DFT results

Q: What does HSEsol give for the (010) facet of SrCF in C2/m, monoclinic (4.1-Å-thick slab) (remark: doubtful: it includes the strain energy of another functional's geometry)?
A: The surface energy σ is 0.59 J/m².